compound; space group; case; method; remark; formation energy with the Fermi level at midgap [eV]; equilibrium charge state for a mid-gap Fermi level [e]; formation energy at the VBM for charge state +2 [eV]; formation energy at the VBM for charge state 0 [eV]; formation energy at the VBM for charge state -2 [eV]
GaAlSb2; P-4m2; H on Sb's site, an ordered alloy, with the pure elements as reservoirs; HSE06; not checked against measurements; 3.01; 0.00; 2.41; 3.01; 4.32